Calculated properties

Calculations on LiCaAlF6 [P-31c] with r²SCAN yield an energy separation between the two highest valence bands of 0.00 eV.